DFT results

ZnInGeAs3 (space group C222), (001) surface by DFT (r2SCAN) => surface energy 0.64 J/m²